First-principles data

compound & symmetry & system & functional & average nearest-neighbor outward relaxation at the defect site [Å] & maximum host-atom displacement [Å] \\
\hline
SiGe & #156 & neutral $\mathrm{V_{Si}}$ (site 1 of 4), supercell of 32 atoms & PBE & -0.132 & 0.365 \\